{"compound": "WNi₄/zinc oxide (0001) interface", "method": "DFT (r2SCAN)", "energy per unit interface area [J/m2]": 2.12}
{"compound": "Ti5Ge3 on 4H-SiC(000-1)", "method": "DFT (r2SCAN)", "energy per unit interface area [J/m2]": 1.94}
{"compound": "MgLa on InAs(110)", "method": "DFT (r2SCAN)", "energy per unit interface area [J/m2]": -2.21}
{"compound": "CaAg on Si(110)", "method": "DFT (r2SCAN)", "energy per unit interface area [J/m2]": 0.23}
{"compound": "Mo3Ge on InAlAs2(110)", "method": "DFT (r2SCAN)", "energy per unit interface area [J/m2]": 1.55}
{"compound": "Lu₃Si₅/InGaAs₂(001) interface", "method": "DFT (r2SCAN)", "energy per unit interface area [J/m2]": 0.10}
{"compound": "Zr₂Ni/cadmium telluride (001) interface", "method": "DFT (r2SCAN)", "energy per unit interface area [J/m2]": 0.01}
{"compound": "ditantalum silicide/silicon(100) interface, with Ge segregated at the interface", "method": "DFT (r2SCAN)", "energy per unit interface area [J/m2]": 1.48}
{"compound": "LaRh₃/diamond(111) interface", "method": "DFT (r2SCAN)", "energy per unit interface area [J/m2]": 3.18}
{"compound": "ErPt₃/AlGaAs₂(001) interface", "method": "DFT (r2SCAN)", "energy per unit interface area [J/m2]": 0.60}
{"compound": "ZrRh₃/AlGaN₂(0001) interface", "method": "DFT (r2SCAN)", "energy per unit interface area [J/m2]": 0.91}
{"compound": "V3Ir on InAlAs2(110)", "method": "DFT (r2SCAN)", "energy per unit interface area [J/m2]": 1.16}
{"compound": "PdGa₅/4H-SiC(0001) interface", "method": "DFT (r2SCAN)", "energy per unit interface area [J/m2]": 1.40}
{"compound": "ScGe on Ge(001)", "method": "DFT (r2SCAN)", "energy per unit interface area [J/m2]": 0.79}
{"compound": "erbium antimonide/4H-SiC(0001̄) interface", "method": "DFT (r2SCAN)", "energy per unit interface area [J/m2]": 1.66}
{"compound": "samarium/beryllium telluride (110) interface", "method": "DFT (r2SCAN)", "energy per unit interface area [J/m2]": -1.44}
{"compound": "calcium/silicon(110) interface", "method": "DFT (r2SCAN)", "energy per unit interface area [J/m2]": -0.85}
{"compound": "Ca₂In/CdZnTe₂(110) interface", "method": "DFT (r2SCAN)", "energy per unit interface area [J/m2]": -1.63}
{"compound": "NiGa/aluminum arsenide (001) interface", "method": "DFT (r2SCAN)", "energy per unit interface area [J/m2]": 1.05}
{"compound": "HfN on GaN(0001)", "method": "DFT (r2SCAN)", "energy per unit interface area [J/m2]": 0.03}
{"compound": "Cr3Si on O-terminated diamond(001)", "method": "DFT (r2SCAN)", "energy per unit interface area [J/m2]": -0.82}
{"compound": "cobalt distannide/β-Ga₂O₃(001) interface", "method": "DFT (r2SCAN)", "energy per unit interface area [J/m2]": -0.04}
{"compound": "La on F-terminated diamond(001)", "method": "DFT (r2SCAN)", "energy per unit interface area [J/m2]": -3.47}
{"compound": "tin/β-Ga₂O₃(2̄01) interface", "method": "DFT (r2SCAN)", "energy per unit interface area [J/m2]": 0.95}